BLYP run on tetragonal Pd3NiAu2 [P4/mmm, No. 123], ferromagnetically ordered finished: net magnetization = 0.22 Bohr magnetons per atom
r2SCAN+rVV10 run on rhombohedral CdMoF6 [R-3, No. 148], +0.8% equibiaxial strain in (0001) finished: net magnetization = 0.25 Bohr magnetons per atom
PBEsol run on hexagonal MnPt3 [P63/mmc, No. 194] finished: net magnetization = 1.06 Bohr magnetons per atom; vs experiment: MnPt3 (Cu3Au type, Pm-3m): saturation moment per atom 1.01 μB (0 K, ordered state)
WC run on monoclinic VMo2S4 [C2/m, No. 12] finished: net magnetization = 0.32 Bohr magnetons per atom
LDA run on tetragonal MnFe4Al3 [P4/mmm, No. 123], under uniaxial strain of +1% in the [001] direction (remark: doubtful) finished: net magnetization = 0.09 Bohr magnetons per atom
HSE06 run on tetragonal Y2Mn3OsSi4 [P-4m2, No. 115] finished: net magnetization = 1.12 Bohr magnetons per atom
PBEsol run on tetragonal Sr2NiO2Cl2 [I4/mmm, No. 139], spins antiparallel between neighbouring (001) planes finished: net magnetization = 0.00 Bohr magnetons per atom
PBEsol run on orthorhombic Co4Ni [Immm, No. 71], +0.8% equibiaxial strain in (100) finished: net magnetization = 1.41 Bohr magnetons per atom
PBEsol run on trigonal Pt2Co3 [P-3m1, No. 164] finished: net magnetization = 1.29 Bohr magnetons per atom
PBEsol run on ErOCl [P4/nmm] finished: net magnetization = 1.00 Bohr magnetons per atom
r²SCAN run on monoclinic MoCrSb4 [Cm, No. 8] finished: net magnetization = 0.00 Bohr magnetons per atom
r2SCAN+rVV10 run on rhombohedral Mn6Te5S [R3, No. 146], under uniaxial strain of -0.8% in the [11-20] direction finished: net magnetization = 0.00 Bohr magnetons per atom
HSE06 run on hexagonal VAlO3 [P63/mmc, No. 194], moments aligned in the same direction finished: net magnetization = 0.40 Bohr magnetons per atom
rVV10 run on trigonal MnNb2S4Se2 [P3m1, No. 156], spins antiparallel between neighbouring (0001) planes finished: net magnetization = 0.00 Bohr magnetons per atom
PBEsol run on trigonal Ba3SrCo2O9 [P-3m1, No. 164], keeping the Ba3SrIr2O9 lattice finished: net magnetization = 0.27 Bohr magnetons per atom
PBE run on tetragonal Cr3Ru5B2 [P4/mbm, No. 127] finished: net magnetization = 0.42 Bohr magnetons per atom
SOGGA11 run on tetragonal NbNiCo2 [P4/mmm, No. 123] finished: net magnetization = 0.17 Bohr magnetons per atom
PBEsol+SOC run on Mn2ZnC [R-3m] finished: net magnetization = 1.05 Bohr magnetons per atom
PBEsol run on perovskite-type Mn4C [Pm-3m] (remark: doubtful) finished: net magnetization = 0.03 Bohr magnetons per atom
PBEsol run on tetragonal Fe5InAl4 [P4/mmm, No. 123] finished: net magnetization = 0.57 Bohr magnetons per atom
PBEsol run on tetragonal FePt4PdAs [P4/mmm, No. 123], keeping the FePt4PdP lattice finished: net magnetization = 0.00 Bohr magnetons per atom
PBEsol+SOC run on tetragonal BaMn2Pb2 [I4/mmm, No. 139], keeping the BaMn2Sn2 lattice finished: net magnetization = 0.00 Bohr magnetons per atom
HSE06 run on Fe3Ge2 [R-3m], spins parallel finished: net magnetization = 1.52 Bohr magnetons per atom; vs experiment: Fe1.5Ge (alloy, Ni2In type, P63/mmc): saturation moment per atom 0.84 μB
r²SCAN run on ErAgTe2 [P-421m], at 1 GPa finished: net magnetization = 0.75 Bohr magnetons per atom
PBEsol run on MnHgF2 [C2/m], +3% biaxial strain in the (001) plane, other dimensions held finished: net magnetization = 0.00 Bohr magnetons per atom
LDA run on triclinic Ag2AlFeCl6I2 [P1, No. 1], spins antiparallel between neighbouring (010) planes finished: net magnetization = 0.00 Bohr magnetons per atom
optPBE-vdW run on hexagonal VPtAl [P63/mmc, No. 194], spins antiparallel between neighbouring (10-10) planes (remark: doubtful) finished: net magnetization = 0.00 Bohr magnetons per atom
LDA run on tetragonal Fe6GaTl [P4/mmm, No. 123], -0.75% equibiaxial strain in (001) finished: net magnetization = 1.71 Bohr magnetons per atom
HSE06 run on orthorhombic ScVO3 [Pnma, No. 62], uniaxial [010] strain of +1%, laterally clamped finished: net magnetization = 0.40 Bohr magnetons per atom
ωB97X run on tetragonal Cu4NpO5 [I4/m, No. 87] finished: net magnetization = 0.10 Bohr magnetons per atom
GAM run on cubic LuV4Cu3O12 [Im-3, No. 204] finished: net magnetization = 0.10 Bohr magnetons per atom
LDA run on HgMn3Se3Te [P3m1] (remark: not the ground state) finished: net magnetization = 1.87 Bohr magnetons per atom